DFT results

We ran HSE06 on the Ga<sub>Si</sub>-Cr<sub>i</sub> complex in silicon (charge +1, spin 2, about Cs symmetry, nucleus: Si with 4 Si at 2.33 to 2.36 Å, 4.88 Å from the atom with the most spin) (remark: the isotropic part lacks core polarization) and found that its ²⁹Si principal hyperfine coupling constant (smallest in magnitude) is -5.73 MHz, its ²⁹Si A-tensor principal component of second-largest magnitude is -5.73 MHz and its largest-magnitude principal value of the ²⁹Si hyperfine tensor is -7.80 MHz. We ran HSE06 on the P<sub>Si</sub>-Va<sub>C</sub> complex in 3C-silicon carbide (3C polytype, charge 0, spin 1/2, about Cs symmetry, nucleus: Si with 3 C at 1.87 to 1.89 Å, with the most spin) (remark: the isotropic part lacks core polarization) and found that its ²⁹Si principal hyperfine coupling constant (smallest in magnitude) is -309 MHz, its ²⁹Si A-tensor principal component of second-largest magnitude is -311 MHz and its largest-magnitude principal value of the ²⁹Si hyperfine tensor is -439 MHz.